1. ZnIrF6 in R-3: PBEsol elastic modulus C13 32.71 GPa, elastic modulus C33 82.66 GPa, elastic modulus C44 36.55 GPa, largest local spin magnetic moment μ_spin 0.547 Bohr magnetons, Hill-averaged Poisson ratio 0.223, speed of sound (longitudinal, polycrystalline) 3.238 km s⁻¹
2. Be2Si2N3Sb in C2: PBEsol compression modulus 92 GPa
3. SrGeN2O8 in C2/m: CAM-B3LYP (remark: without LO-TO splitting) ω_max(Γ) 1144 cm-1
4. ZnIn2TiO6 in R3: SCAN+rVV10 calculated smallest direct gap 3.112 eV
5. SrCa3Ge2O8 in Pm, on the lattice of SrCa3Sn2O8: r2SCAN (remark: without LO-TO splitting) ω_max(Γ) 635 cm-1
6. In2GaN3 in P3m1: r2SCAN+SOC average volume per atom 14.2 Å3/atom
7. Heusler MgNi2Sb: PBEsol density of electronic states g(E) within roughly 0.2 eV on either side of the Fermi level 0.416 states/eV per atom, average band velocity magnitude at E_F 6.330 10⁵ m/s
8. HfNb2CN2 in Immm: HSE06 (remark: doubtful: it includes the strain energy of another functional's geometry) ΔH_f -1.16 eV atom⁻¹
9. SrH2SnO2BrCl in Cm: r2SCAN ⟨d_NN⟩ (Sn site, 3-fold coordination) 2.250 Å
10. CaAuHg3 in I4mm: PET-OMat-S (machine-learned potential) G_H 6.45 GPa, Young's modulus (Voigt–Reuss–Hill average) 18.27 GPa, elastic modulus C11 37.86 GPa, elastic modulus C12 36.74 GPa, elastic modulus C13 30.29 GPa, elastic modulus C33 62.16 GPa
11. SrTaP2O8 in C2/m: r2SCAN lowest optical phonon frequency at Γ (imaginary shown as negative) 36.34 cm-1
12. GaAsO4 in I-4: HISS calculated smallest direct gap 6.811 eV
13. θ-TaN in P-6m2: PBEsol density of electronic states g(E) within roughly 0.4 eV on either side of the Fermi level 0.063 states/eV per atom, G_H 258.1 GPa, Young's modulus (Voigt–Reuss–Hill average) 626.7 GPa, elastic modulus C11 677.4 GPa, elastic modulus C12 217.7 GPa, elastic modulus C13 161.4 GPa [experiment: TaN (hexagonal): Young's modulus 590 GPa]
14. Ga3Bi3Te4Se2 in P-1: MACE-MPA-0 (machine-learned potential) average volume per atom 30.6 Å3/atom
15. Al2GaBAs4 in Pmm2: r2SCAN average volume per atom 20.4 Å3/atom
16. MgCd2S3 in Immm: revTPSS calculated smallest direct gap 0.942 eV